Calculated properties

Crystal & Space group & Case & Method & Remark & Result \\
\hline
amorphous indium zinc oxide with an atomic In:Zn ratio of 1:3 & - & O atom (bonded to 4 Zn; 3.50 Å from the defect) at interstitial H (charge +1; as a hydroxyl; nearest metals Zn at 2.4 Å, Zn at 2.5 Å, Zn at 2.7 Å, In at 2.8 Å and Zn at 3.0 Å) & r²SCAN & such values missed their lab check; a learned potential made the glass & ¹⁷O quadrupolar coupling constant C_Q 2.91 MHz; EFG asymmetry parameter η 0.62 \\
ML NbOBr$_{2}$ (structure type: NbOI$_{2}$) & - & +2% along the metal-oxygen chain axis, halogen-bridged axis held at its value, relaxed from the polar configuration & GGA-PBEsol & the same calculation in r2SCAN+rVV10 missed its lab check & metal off-centering along the M–O chain direction 0.170 angstrom \\
hydroxylated α-Al2O3(0001), with 15.3 bridging OH per nm² & - & reaction O-SiHCl2* + H2O → O-SiHCl(OH)* + HCl (co-reactant's ligand exchange; following O-H* + SiHCl3 → O-SiHCl2* + HCl; the grafted Si is bonded to one O of the surface), 1.37 nm² cell & HSE06-D3(BJ)//r2SCAN+rVV10 & not checked against measurements & E(pre-reaction complex) − E(surface) − E(gas-phase reactant) -0.65 eV; reaction energy after byproduct desorption, relative to the separated reactants -0.07 eV; overall reaction energy at the most favourable site found (isolated reactants → isolated products) -0.21 eV; energy change on going from infinitely separated reactants to surface-bound products, before any desorb -0.31 eV; E$_{des}$ of the gas-phase product 0.25 eV \\
reaction Zr(MeCp)2* → Zr(cyclo[C(CH2)CHCHCHCH])(MeCp)* + H* on Al-terminated D023-ZrAl3(110) & - & - & harmonic transition-state theory on r2SCAN+rVV10//rev-vdW-DF2 & the same calculation in rev-vdW-DF2 missed its lab check on barriers & log10 k$_{fwd}$ (s⁻¹) at 200 °C -0.4; log10 k$_{fwd}$ (s⁻¹) at 300 °C 1.9; log10 k$_{fwd}$ (s⁻¹) at 400 °C 3.5; log10 k$_{b}$ (s⁻¹ per site, unit coverages) at 300 °C 5.8 \\
low-cristobalite SiO$_{2}$(101) carrying 4.9 single (Q³) SiOH groups per 100 Å² & - & reaction O-SnMe3* + H2O → O-SnMe2(OH)* + CH4 (co-reactant's ligand exchange; following O-H* + SnMe4 → O-SnMe3* + CH4; the grafted Sn is bonded to one O of the surface), 1.63 nm² surface cell & HSE06-D3(BJ)//r2SCAN+rVV10 & not checked against measurements & E(pre-reaction complex) − E(surface) − E(gas-phase reactant) -0.73 eV; reaction energy after byproduct desorption, relative to the separated reactants -0.78 eV; energy change on going from infinitely separated reactants to surface-bound products, before any desorb -0.89 eV; E$_{des}$ of the gas-phase product 0.10 eV \\
bare (110) face of InP & - & Mo atom (bonded to 2 O and 2 Cl, and to P of the surface) of intact adsorbed MoO2Cl2, coverage = 0.68/nm2 & PBEsol ΔSCF on r2SCAN+rVV10 geometries & not checked against measurements; less sure, as electrons probably drifted into a level that the hole pulls down; less sure for a transition metal in a compound & Mo 3d5/2 binding energy shift with respect to Mo bound to 2 O and 2 Cl atoms in gaseous MoO$_{2}$Cl$_{2}$ -3.27 eV \\
RuAl & Pm$\bar{3}$m & vacancy-assisted vanadium migration, V substituting for Ru together with an Ru vacancy as the initial state, whose lowest-energy solute-vacancy complex places V on an Al site & PBEsol on r2SCAN geometries & not checked against measurements; the host rearranges differently round the pair and the lone vacancy & solute–vacancy binding energy (positive = attractive) 0.57 eV \\
amorphous mixed oxide of indium, gallium and zinc in the atomic proportions 2:1:3 & - & O atom (bonded to 2 Ga and 1 Zn; 2.43 Å from the defect) at an O vacancy (charge +2; the missing O was bonded to 3 In and 1 Ga; nearest metals In at 2.2 Å, In at 2.3 Å, In at 2.5 Å, Ga at 2.6 Å and Ga at 3.1 Å) & r²SCAN & not checked against measurements; a learned potential made the glass; without the cell's charged background, about 0.2 eV higher per unit of positive charge; with the core hole its sign may differ & initial-state O 1s core-level binding energy shift relative to the O average in the defect-free film -0.13 eV; initial-state O 1s core-level shift (CLS) from the same atom's binding energy in the pristine structure -0.05 eV \\
AlAs & F-43m & under a constant hydrostatic pressure of 8 GPa, in tension along [111], other stresses relaxed, stress and strain counted from the hydrostatic state & r²SCAN & - & Cauchy stress at 1% tensile strain 1.57 GPa; Cauchy stress at 2.5% tensile strain 3.93 GPa; Cauchy stress at 5% tensile strain 7.81 GPa; Cauchy stress at 7.5% tensile strain 11.6 GPa; Cauchy stress at 10% tensile strain 15.2 GPa; Cauchy stress at 12.5% tensile strain 18.4 GPa \\
the gas-phase protolysis TaI5 + (CH3)2NNH2 → Ta(CH3N(CH3)NH)I4 + HI & - & - & PW6B95-D3(BJ)//ωB97X-D3(BJ) & the same calculation in ωB97M-V missed its lab check on activation energies & ΔH$_{TS}$ (298 K, singlet, step 1 of 2, vs. separated reactants) -7.4 kJ/mol \\
one Cd atom on a free-standing 1H-WSe$_{2}$ sheet with an O impurity on one Se site of the upper surface & - & - & rev-vdW-DF2 on r2SCAN+rVV10 geometries & not checked against measurements & activation energy for passing through the sheet from above, starting from the landing site 6.06 eV; E$_{a}$ for penetration of the sheet from below, from the landing site 5.91 eV \\
amorphous Si$_{3}$N$_{4}$ functionalized with NH$_{2}$ (4.3/nm²) and NH (4.3/nm²) & - & etch step (*N)2(*NH)SiF + HF(g) + HF(g) → (*N)(*NH)SiF2 + *NH + HF(g) (HF breaking the Si-N back bond (to *N), with a second HF as the proton's relay), Si center, neighbors before reaction F (1.61 Å), N (1.70 Å), N (1.78 Å) and N (1.82 Å), scission of the 1.78 Å bond, 1.16 nm² cell & r2SCAN+rVV10 & its edge-sharing tetrahedra may be unusually reactive; one patch of a glass that a learned potential made; one site of one small amorphous model; the surface is metastable, as it has a lower form & calculated electronic band gap of the thin slab model at the end of the step, including surface states, with any evolved gas removed 3.95 eV \\